Simulation summary

(100) crystal plane of beta-phase ZrF₄, as a surface, ligand transfer F* + Zn(C2H5)2 → C2H5* + ZnF(C2H5), which hands C2H5 to a top Zr atom (originally bonded to 6 F), 1.54 nm² cell
functional: r²SCAN+rVV10
new carbon–zirconium bond length in the product: 2.17 angstrom